Simulation summary

When CH adsorbed on Ir(211) precovered with 3.7 O per nm² (1.09 nm² cell) is calculated with rev-vdW-DF2, the nearest surface Ir distance from adsorbate C is 2.01 angstrom and the C-H bond length of the adsorbed species is 1.10 angstrom.